Within transition-state theory on ωB97M-V//r²SCAN+rVV10 (no better than guessing on published processes), the initial uptake of tricarbonyl(2,3-dimethylbutadiene)ruthenium with no inhibitor on Si(100)-(2×1), with one OH and one H on each dimer, and every OH on the same side of the row versus methylated amorphous SiO2 (a model of SiOCH), with 2.8 Si-CH3 and 1.4 OH per nm² (under 10 Pa of precursor) (remark: r2SCAN+rVV10 missed its lab check on sticking probabilities; first steps on ideal surfaces, not a film's selectivity; one patch of a glass that a learned potential made; the slab may have a lower form; this approach missed its lab check on selectivity; uptake on SiOCH may be too low) is found to have a lg of the hydroxylated Si/SiOCH uptake rate ratio at 150 °C of -3.3.